Zr₄Ti₂In₃C₃ (space group C2/c) was studied in r2SCAN meta-GGA, where its plasma energy ħω_p equals 3.33 eV, its rms band velocity at the Fermi level equals 5.07 ×10⁵ m/s, its ρλ equals 23.5 ×10⁻¹⁶ Ω m², its ωp,min equals 1.48 eV, its ωp,max equals 3.95 eV and its product of resistivity and electron mean free path along the most favourable axis equals 17.1 ×10⁻¹⁶ Ω m².
Within r2SCAN meta-GGA, ordered HfGa₀.₅Al₂.₅ (space group Pbam) is found to have a plasma energy ħω_p of 6.69 eV, an rms band velocity at the Fermi level of 8.60 ×10⁵ m/s, a ρλ of 10.0 ×10⁻¹⁶ Ω m², an ωp,min of 6.48 eV, an ωp,max of 6.79 eV and a product of resistivity and electron mean free path along the most favourable axis of 9.74 ×10⁻¹⁶ Ω m².
ZrAgAuZn (space group F-43m) was studied in r2SCAN meta-GGA, where its plasma energy ħω_p equals 3.89 eV, its rms band velocity at the Fermi level equals 5.12 ×10⁵ m/s and its ρλ equals 17.9 ×10⁻¹⁶ Ω m².
MnCu₄Au (space group Cmmm) was studied in r2SCAN meta-GGA, where its plasma energy ħω_p equals 5.29 eV, its rms band velocity at the Fermi level equals 6.42 ×10⁵ m/s, its ρλ equals 12.0 ×10⁻¹⁶ Ω m², its ωp,min equals 5.13 eV, its ωp,max equals 5.45 eV and its product of resistivity and electron mean free path along the most favourable axis equals 11.1 ×10⁻¹⁶ Ω m².
Hf₂IrGa (space group P2₁/m) was studied in r2SCAN meta-GGA, where its plasma energy ħω_p equals 2.37 eV, its rms band velocity at the Fermi level equals 3.31 ×10⁵ m/s, its ρλ equals 31.3 ×10⁻¹⁶ Ω m², its ωp,min equals 1.85 eV, its ωp,max equals 3.01 eV and its product of resistivity and electron mean free path along the most favourable axis equals 21.3 ×10⁻¹⁶ Ω m².
Within r2SCAN meta-GGA, ZrTi₃Zn (space group Cmcm) is found to have a plasma energy ħω_p of 2.35 eV, an rms band velocity at the Fermi level of 2.13 ×10⁵ m/s, a ρλ of 20.5 ×10⁻¹⁶ Ω m², an ωp,min of 2.01 eV, an ωp,max of 2.70 eV and a product of resistivity and electron mean free path along the most favourable axis of 15.5 ×10⁻¹⁶ Ω m².
CaRh₃ZnSi (space group P-6m2) was studied in r2SCAN meta-GGA, where its plasma energy ħω_p equals 4.95 eV, its rms band velocity at the Fermi level equals 5.95 ×10⁵ m/s, its ρλ equals 13.1 ×10⁻¹⁶ Ω m², its ωp,min equals 3.05 eV, its ωp,max equals 7.40 eV and its product of resistivity and electron mean free path along the most favourable axis equals 6.48 ×10⁻¹⁶ Ω m².
Within r2SCAN meta-GGA, MnNiIr₆ (space group P4/mmm) is found to have a plasma energy ħω_p of 5.96 eV, an rms band velocity at the Fermi level of 4.63 ×10⁵ m/s, a ρλ of 7.24 ×10⁻¹⁶ Ω m², an ωp,min of 5.79 eV, an ωp,max of 6.04 eV and a product of resistivity and electron mean free path along the most favourable axis of 7.11 ×10⁻¹⁶ Ω m².
Within r2SCAN meta-GGA, Sc₂CoSi₃ (space group Cm) is found to have a plasma energy ħω_p of 3.19 eV, an rms band velocity at the Fermi level of 3.28 ×10⁵ m/s, a ρλ of 17.3 ×10⁻¹⁶ Ω m², an ωp,min of 2.71 eV, an ωp,max of 3.45 eV and a product of resistivity and electron mean free path along the most favourable axis of 15.0 ×10⁻¹⁶ Ω m².
YCu₃Zn₂ (space group Cmmm) was studied in r2SCAN meta-GGA, where its plasma energy ħω_p equals 5.83 eV, its rms band velocity at the Fermi level equals 6.10 ×10⁵ m/s, its ρλ equals 9.83 ×10⁻¹⁶ Ω m², its ωp,min equals 5.39 eV, its ωp,max equals 6.61 eV and its product of resistivity and electron mean free path along the most favourable axis equals 7.81 ×10⁻¹⁶ Ω m².
Within r2SCAN meta-GGA, RhSnBi (space group F-43m) is found to have a plasma energy ħω_p of 5.41 eV, an rms band velocity at the Fermi level of 6.70 ×10⁵ m/s and a ρλ of 12.0 ×10⁻¹⁶ Ω m².
Ba₂AuZn (space group P4/mmm) was studied in r2SCAN meta-GGA, where its plasma energy ħω_p equals 4.65 eV, its rms band velocity at the Fermi level equals 4.89 ×10⁵ m/s, its ρλ equals 12.2 ×10⁻¹⁶ Ω m², its ωp,min equals 4.61 eV, its ωp,max equals 4.75 eV and its product of resistivity and electron mean free path along the most favourable axis equals 12.1 ×10⁻¹⁶ Ω m².
Within r2SCAN meta-GGA, TiZn₂Sn (space group P4/mmm) is found to have a plasma energy ħω_p of 4.82 eV, an rms band velocity at the Fermi level of 7.02 ×10⁵ m/s, a ρλ of 16.0 ×10⁻¹⁶ Ω m², an ωp,min of 4.67 eV, an ωp,max of 4.90 eV and a product of resistivity and electron mean free path along the most favourable axis of 15.8 ×10⁻¹⁶ Ω m².
Within r2SCAN meta-GGA, Mn₃Te₂Se₂ (space group C2/m) is found to have a plasma energy ħω_p of 1.96 eV, an rms band velocity at the Fermi level of 2.72 ×10⁵ m/s, a ρλ of 40.9 ×10⁻¹⁶ Ω m², an ωp,min of 1.37 eV, an ωp,max of 2.26 eV and a product of resistivity and electron mean free path along the most favourable axis of 30.5 ×10⁻¹⁶ Ω m².
Within r2SCAN+rVV10, Tl₃Cr₂SbSe₆ (space group C2/m) is found to have a plasma energy ħω_p of 0.73 eV, an rms band velocity at the Fermi level of 2.52 ×10⁵ m/s, a ρλ of 261 ×10⁻¹⁶ Ω m², an ωp,min of 0.51 eV, an ωp,max of 0.94 eV and a product of resistivity and electron mean free path along the most favourable axis of 168 ×10⁻¹⁶ Ω m².
VNiPd₆ (space group P4/mmm) was studied in r2SCAN meta-GGA, where its plasma energy ħω_p equals 3.40 eV, its rms band velocity at the Fermi level equals 2.61 ×10⁵ m/s, its ρλ equals 12.5 ×10⁻¹⁶ Ω m², its ωp,min equals 2.66 eV, its ωp,max equals 3.71 eV and its product of resistivity and electron mean free path along the most favourable axis equals 10.7 ×10⁻¹⁶ Ω m².